Simulation summary

formula  space group  theory  remark  highest phonon frequency ω_max [cm^-1]
ZnSnAsP  R3m  r²SCAN  may be too low, without LO-TO splitting  347